CdZnSeTe (P3m1) (-1.5% uniaxial strain along [1-100]) was studied in PET-MAD-S 1.6 (machine-learned potential), where its volume equals 28.5 Å³/atom.

Within rigid-ion Morse (force field), orthorhombic TiZr2O6 (Immm, no. 71) is found to have a volume of 10.7 Å³/atom.